Simulation summary

Crystal	Case	Functional	TS distance between the As and Ge atoms that become bonded [angstrom]	TS distance between the H and Ge atoms that become bonded [angstrom]	TS bond length of the As–H bond that is cleaved [angstrom]	Lower limit of the transition-state imaginary frequency [cm⁻¹]
clean germanium (001) surface with a 2×1 reconstruction	reaction AsH3(g) → AsH2* + H* (dissociative adsorption) at neighbouring atoms of two dimers in one row (bare Ge and bare Ge), lateral cell area of 2.56 nm²	r²SCAN+rVV10	2.46	1.88	1.79	790